{"compound": "InRbS2", "space_group": "I-42d", "method": "GW (G0W0@PBE)", "calculated direct gap E_g,dir [eV]": 3.191}